With HSE03, we obtain for trigonal Ag7Cu2 in P-31m a calculated bandgap energy of 0.00 eV. Calculations on tetragonal CuMgRbTe2 in I-4m2 with r²SCAN yield a c33 of 37.85 GPa, a c44 of 10.11 GPa, a polycrystalline Poisson's ratio ν (Hill average) of 0.280, a polycrystalline longitudinal sound velocity of 2.990 km s⁻¹, a polycrystalline transverse sound velocity of 1.653 km s⁻¹ and a Debye temperature from elastic constants of 176.2 K.